Calculated properties

Compound & Space group & Case & Method & Remark & Result \\
\hline
ScPd$_{2}$In$_{7}$(100) surface & I4/mmm, tetragonal & d$_{slab}$ = 6.8 Å & HSE06 & - & computed band gap 0.0 eV \\
Nb$_{2}$AuC & R$\bar{3}$m, rhombohedral & gold-site copper, 1 out of 7 & r²SCAN+D3(BJ)-ATM & - & substitution energy 0.9 eV \\
Zr3O & R-3c & B substituting for O, 1 in 8 & PBEsol & - & density of states within about 0.4 eV of the Fermi energy 0.696 states/eV per atom \\
BaAgGaGe$_{2}$(100) surface & I$\bar{4}$m2, tetragonal & d$_{slab}$ = 9.2 Å & r²SCAN & - & average nearest-neighbor distance 2.756 Å; vertical distance between the film's topmost and bottommost nuclei 7.191 Å; minimum interatomic distance 2.531 Å \\
Ca$_{4}$PdAg(101) surface & P4/mcc, tetragonal & d$_{slab}$ = 9.5 Å & r²SCAN & - & WF 2.8 eV \\
La$_{2}$Sc$_{4}$Ge$_{3}$O$_{2}$(101) surface & I4/mmm, tetragonal & d$_{slab}$ = 12.6 Å & PBEsol & - & surface formation energy 1.3 J m-2 \\
Fe9O10 & P-1 & neutral O vacancy (site 4 of 5), 38-atom cell, Fe-rich & PBEsol & not the ground state & formation energy 0.7 eV \\
Pd2PtB2 & C2 & - & r²SCAN+rVV10 & - & density of states within about 0.4 eV of the Fermi energy 0.155 states/eV per atom \\
SnSi$_{5}$C$_{4}$Ge$_{2}$ & Pm, monoclinic & neutral silicon vacancy (site 2 of 5), relative to the pure elements, supercell of 24 atoms & HSE06 & doubtful: it includes the strain energy of another functional's geometry & formation energy 0.0 eV \\
CsKNaP & P$\bar{3}$m1, trigonal & - & PBEsol & - & computed minimum direct band gap 0.469 eV \\
LaRuPd$_{2}$Al$_{4}$ & R$\bar{3}$m, rhombohedral & neutral interstitial aluminum, 32-atom simulation cell & r²SCAN & - & density of states within about 0.4 eV of the Fermi energy 0.399 states/eV per atom \\
Nb$_{5}$V(110) surface & C2/m, monoclinic & d$_{slab}$ = 6.1 Å & HISS+SOC & - & computed band gap 0.0 eV \\